BiO6Pb2Sc in Fm-3m, #225 (fixed Pb2ScNbO6 cell) was studied in DFT (LDA), where its electron band mass equals 0.31 mₑ. Ga2Li2Se3Te in C2, #5 was studied in DFT-HSE06, where its electron band mass equals 0.26 mₑ. Within rev-vdW-DF2, AlIn2Se2Te in Cm, #8 (-2% (001) biaxial strain) is found to have an electron band mass of 0.12 mₑ. Within DFT-r2SCAN, BaFeO6Sb in P312, #149 is found to have an electron band mass of 1.27 mₑ. AuCaGeNaS4 in C2, #5 (-3% (010) biaxial strain) was studied in mBEEF, where its electron band mass equals 0.59 mₑ. LaPPbSe in R3m, #160 was studied in DFT-HSE06, where its electron band mass equals 0.50 mₑ. Within DFT-r2SCAN, Br6CsSbSn in P312, #149 is found to have an electron band mass of 0.72 mₑ. Within HSE06+D3, C6F6 in P21/c, #14 is found to have an electron band mass of 0.66 mₑ. Mn2O7P2 in P21/c, #14 was studied in DFT-r2SCAN, where its electron band mass equals 0.44 mₑ. Lu6O12Te in R-3, #148 (fixed Sc6TeO12 cell) was studied in DFT-PBEsol, where its electron band mass equals 0.77 mₑ. Within DFT-PBEsol, Mg2S7Zn5 in R3m, #160 is found to have an electron band mass of 0.19 mₑ. Within DFT-PBEsol, orthorhombic GeN2Zn is found to have an electron band mass of 0.18 mₑ. Within DFT (LDA), C9H6CrO3 in P21/m, #11 (P = 2 GPa) is found to have an electron band mass of 2.54 mₑ. FNa3Te in Pm-3m, #221 was studied in DFT-r2SCAN (remark: doubtful: differences from other cells or methods may come from unequal k-meshes, smearings or other settings), where its electron band mass equals 0.26 mₑ. Within LMBJ, CdCuGaHgS4 in I-4, #82 is found to have an electron band mass of 0.20 mₑ. Within DFT-PBEsol, AlGaInP3 in P3m1, #156 is found to have an electron band mass of 0.12 mₑ. CdGeRb2Te4 in I-42m, #121 (fixed Cs2CdGeTe4 cell) was studied in DFT-PBEsol, where its electron band mass equals 0.38 mₑ. BiO3Sr in P21/c, #14 (+1.5% (010) biaxial strain) was studied in DFT-PBEsol, where its electron band mass equals 0.40 mₑ. Br3CF3Ge in C2/m, #12 was studied in HSE06+D3, where its electron band mass equals 1.75 mₑ. Within DFT-r2SCAN, Cd2Pb3S5 in I4/mmm, #139 (+1.5% (100) biaxial strain) is found to have an electron band mass of 0.27 mₑ. Within DFT-r2SCAN, PbGe7SeTe7 in Cm (-1.5% uniaxial strain along [100]) is found to have an electron band mass of 0.30 mₑ. Within DFT-r2SCAN, AlBi3Mo4N12 in C2, #5 is found to have an electron band mass of 0.99 mₑ. Pb4Sn2STe5 in P3m1 was studied in DFT-r2SCAN, where its electron band mass equals 0.17 mₑ. Ag2AlGaSe4 in I-4, #82 was studied in PBEsol+D3, where its electron band mass equals 0.10 mₑ.